formula  case  functional  minimum interatomic distance between Mo of the adsorbed molecule and W of the substrate surface [Å]  minimum interatomic distance between O of the adsorbed molecule and W of the substrate surface [Å]  elevation of the precursor's Mo above the highest non-hydrogen atom of the undisturbed layer [Å]  net QTAIM (Bader) charge of the adsorbed species [e]
0.50 ML O/W(110) in the (2×1) phase (3-fold hollow sites)  MoO2Cl2 adsorbed on a full inhibitor layer of (dimethylamino)trimethylsilane (bound by SiMe3(NMe2) → SiC3H9* + C2H6N*; 1.2 per nm²), less one molecule per cell,, lateral cell area: 1.70 nm²  r2SCAN+rVV10  2.89  2.05  -1.1  -1.00